DFT results

Calculations on FePt4Cd (P4/mmm, No. 123) with r2SCAN meta-GGA yield a density of 17.06 g/cm³, an energy above competing phases of 64 meV/atom, a cohesive energy of 5.01 eV/atom and a states at Fermi level of 0.53 per eV per atom.

With r2SCAN meta-GGA, we obtain for NaLi2Sb (Fm-3m, No. 225) a density of 3.34 g/cm³, an energy above competing phases of -7 meV/atom and a cohesive energy of 2.39 eV/atom.

Calculations on Y16ZnSi11 (P-4) with r2SCAN meta-GGA yield a density of 4.37 g/cm³, an energy above competing phases of 34 meV/atom, a cohesive energy of 5.01 eV/atom and a states at Fermi level of 0.17 per eV per atom.

Calculations on GdMg11FeSi11O36 (Pm, No. 6) with r2SCAN meta-GGA yield a density of 4.47 g/cm³ and a cohesive energy of 5.80 eV/atom.

With r2SCAN meta-GGA, we obtain for Zr4Mn3Fe3Co2 (P-6m2, No. 187) a density of 7.29 g/cm³, a cohesive energy of 4.86 eV/atom and a states at Fermi level of 0.474 per eV per atom.

Calculations on LaHfTaO6 (Pna21, No. 33) with r²SCAN+rVV10 yield a density of 8.26 g/cm³, an energy above competing phases of 3 meV/atom and a cohesive energy of 7.70 eV/atom.

With r2SCAN meta-GGA, we obtain for Si16BC14N (I-42m, No. 121) a density of 3.20 g/cm³, an energy above competing phases of 53 meV/atom and a cohesive energy of 6.30 eV/atom.

Calculations on GdIn13Se21 (P1, No. 1) with r²SCAN+rVV10 yield a density of 5.89 g/cm³, an energy above competing phases of 23 meV/atom and a cohesive energy of 3.48 eV/atom.